Computed values

We ran r²SCAN+rVV10 on RuCp2 adsorbed on bare Nb(110) (coverage 0.81 per nm², intact) (remark: partly dissociated, with a bond stretched by over 18%) and found that its shortest bond length between an Ru atom of the adsorbate and an Nb atom of the surface is 2.60 Å, its shortest bond length between an C atom of the adsorbate and an Nb atom of the surface is 2.27 Å, its largest Δd(Ru-C) on adsorption is 2.076 Å, its largest change in C–C bond distance upon adsorption is 0.111 Å and its largest Δd(C-H) on adsorption is 0.026 Å.